Simulation summary

the gas-phase protolysis MoHCp(CO)3 + HI → MoCpI(CO)3 + H2; ωB97M-V on a saddle from the learned potential OrbMol-v2 (remark: not checked against measurements; DFT didn't confirm this saddle); singlet transition-state energy without ZPE relative to the free reactants: 106.5 kJ mol⁻¹
vapor-phase protolysis Ir(hfac)(CO)2 + HCOOH -> Ir(HCOO)(CO)2 + Hhfac, Hhfac: hexafluoroacetylacetone (enol), hfac: hexafluoroacetylacetonate; ωB97M-V on a saddle from the learned potential OrbMol-v2 (remark: not checked against measurements; DFT didn't confirm this saddle); singlet transition-state energy without ZPE relative to the free reactants: 15.6 kJ mol⁻¹
the gas-phase protolysis Cu(hfac)(cod) + HCl → Cu(cod)Cl + Hhfac, Hhfac: hexafluoroacetylacetone (enol), cod: 1,5-cyclooctadiene, hfac: hexafluoroacetylacetonate; PBE0-D3(BJ) on a saddle from the learned potential OrbMol-v2 (remark: not checked against measurements; DFT didn't confirm this saddle); singlet transition-state energy without ZPE relative to the free reactants: -1.4 kJ mol⁻¹
the gas-phase silylation TaCp(CO)4 + SiH4 → Ta(SiH3)(CO)4 + CpH; PBE0-D3(BJ) on a saddle from the learned potential OrbMol-v2 (remark: not checked against measurements; DFT didn't confirm this saddle); singlet transition-state energy without ZPE relative to the free reactants: 333.2 kJ mol⁻¹